Simulation summary

Calculations on In3Se4 [P-43m] with SevenNet-l3i5 (machine-learned potential) yield an arithmetic mean of the Voigt and Reuss shear moduli of 9.23 GPa, a Hill Young's modulus E_H of 23.90 GPa, an elastic constant C11 of 29.48 GPa, an elastic constant C12 of 14.35 GPa, an elastic constant C44 of 10.54 GPa and a VRH Poisson's ratio of 0.295.
Calculations on C4Ge2SiSn [I-4] with GFN1-xTB (tight binding) yield a volume of 12.2 Å³ per atom.
With DFT-PBEsol, we obtain for the Co3Fe2 (0001) surface [R-3m] (film 8.1 angstroms in thickness) an average DOS within approximately ±0.2 eV of the Fermi level of 0.897 states/eV per atom, a spin polarization around the Fermi energy of -70.67 %, a max. atomic spin moment m_s of 2.647 Bohr magnetons, a MAE (positive for easy axis) of 0.084 meV/atom and a M_orb for the most magnetic atomic species of 0.052 Bohr magnetons.
Calculations on a free-standing 2D crystal of Se2Sn [R-3m] (5-layer) with HSE06+D3 yield a conduction band minimum below the vacuum level of 5.31 eV. In experiments on Se2Sn (P-3m1), the electron affinity is 5.18 eV (n-type).
Calculations on AlAsGeSr2 [P21/m] with OFR2 (remark: doubtful: the gap is so narrow that the bands may be inverted) yield a hole conductivity effective mass (directional harmonic mean) of 0.198 m0.
Calculations on BaSr5O6 [C2/m] with DFT-PBEsol (remark: doubtful) yield a conduction-band effective mass of 0.50 m0.
Calculations on a P_Ge center in ordered Mg2Si0.25Ge0.75 [Pm-3m] (1-in-6 replacement) with PET-OMat-S+D3(BJ) (machine-learned potential) yield a substitution energy of -0.49 eV.
Calculations on a Na_Zr center in B33 AlZr (1-in-12 replacement) with DFT-PBEsol yield an average DOS within approximately ±0.4 eV of the Fermi level of 0.765 states/eV per atom.
With DFT-r2SCAN, we obtain for CsIBr [Cm] (remark: doubtful) a hole conductivity effective mass (directional harmonic mean) of 0.887 m0.
With DFT (LDA), we obtain for a neutral Ti vacancy (site 2 of 2) in Ti4SnTe8 [R-3m] (26-atom cell, from the pure elements) (remark: doubtful: it includes the strain energy of another functional's geometry) an energy of formation of 3.08 eV.
Calculations on the AlCu4Y5 (101) surface [P4/mmm] (film 10.1 angstroms in thickness) with DFT-HSE06 (remark: doubtful: it includes the strain energy of another functional's geometry) yield a surface formation energy of 1.41 J/m2.
Calculations on CoNi3Pd [R3m] with DFT-r2SCAN yield a volume of 11.6 Å³ per atom.
Calculations on the ordered K0.6Na0.4I (010) surface [Immm] (film 6.8 angstroms in thickness) with DFT-r2SCAN yield a conduction band minimum below the vacuum level of 1.41 eV.
Calculations on ZrTi2VN4 [R-3m] with DFT-PBEsol yield an elastic constant C33 of 503.7 GPa, an elastic constant C44 of 219.4 GPa, a VRH Poisson's ratio of 0.245, an aggregate compressional wave velocity V_P of 9.254 km s⁻¹, a transverse elastic wave velocity in the polycrystal of 5.378 km s⁻¹ and a θ_D from elastic constants of 833.5 K.
With DFT (LDA), we obtain for the (001) surface of Sc2NiAl4Ge2 [I4/mmm] (9.3 Å film) a computed E_gap of 0.00 eV.
With DFT-PBEsol, we obtain for Ca substituting for Hf in cotunnite HfO2 [Pnma] (1 in 16) (remark: doubtful) a substitution energy of 6.12 eV.